First-principles data

formula, space group, functional, remark, ΔH_mix relative to Zn2GeO4 (R-3) and Mg2GeO4 (R-3) [meV per atom]
Mg5Zn7Ge6O24, "P1, No. 1", PBEsol+D3(BJ), doubtful: it includes the strain energy of another functional's geometry, -3.542